First-principles data

When CoAg (P-6m2) (-2.4% uniaxial strain along [11-20]) is calculated with EAM (force field), the energy relative to the unstrained cell is 4.009 meV/atom and the uniaxial stress, positive in tension is -3.867 GPa. When HgMnTe2 (P-4m2) ((001)-plane biaxial strain: +0.75%) is calculated with DFT-LDA, the largest spin moment on one atom is 3.923 μB, the energy relative to the unstrained cell is 0.362 meV/atom and the mean in-plane stress, positive in tension is 0.300 GPa. We ran DFT (PBEsol) on Ag3AuCu2Sn2 (Amm2) (at 20 gigapascals) and found that its density of states within about 0.2 eV of the Fermi level is 0.247 states/eV per atom. We ran r2SCAN meta-GGA on Al5As6Ga (Cm) and found that its volume is 23 Å³/atom. We ran DFT (PBEsol) on VPtTe4 (P2/m) and found that its density of states within about 0.2 eV of the Fermi level is 0.608 states/eV per atom, its spin polarisation near the Fermi level is 47.40 % and its largest spin moment on one atom is 1.565 μB. We ran DFT (PBE) on Ru2S2SeSn (Pc) and found that its shortest distance from Ru to its first shell of neighbours is 2.271 Å and its longest distance from Ru to its first shell of neighbours is 2.797 Å. We ran r2SCAN meta-GGA on MoTa (Cmmm) and found that its density of states within about 0.2 eV of the Fermi level is 0.688 states/eV per atom and its mean Fermi velocity is 6.802 10⁵ m/s. When CuTi (P63/mmc) is calculated with EAM (force field) (remark: doubtful: it relaxed to a cell whose proportions differ from the given one's by over 8%), the lowest optical phonon at the zone centre (negative if imaginary) is 78.78 cm⁻¹. When ordered Cd0.1Zn0.9 (Amm2) ((001)-plane biaxial strain: +1.5%, cell clamped out of plane) is calculated with WC (remark: doubtful: the k-mesh, or the interpolation on it, may be too coarse), the density of states within about 0.2 eV of the Fermi level is 0.255 states/eV per atom. When BaTiO3 (Amm2) (+1.5% uniaxial strain along [001]) is calculated with rigid-ion Morse (force field) (remark: doubtful), the energy relative to the unstrained cell is 2.008 meV/atom and the uniaxial stress, positive in tension is 3.319 GPa. When sodium niobate (NaNbO3) (R3m) (strained +2.25% in shear between [1-100] and [11-20]) is calculated with DFT (PBEsol), the energy relative to the unstrained cell is 1.218 meV/atom and the shear stress is 1.391 GPa. We ran AM05 on AgFeInPd (F-43m) (at 8 gigapascals) and found that its density of states at the Fermi level is 0.825 states/eV per atom, its mean Fermi velocity is 3.510 10⁵ m/s, its spin polarisation near the Fermi level is -62.73 % and its largest spin moment on one atom is 3.033 μB.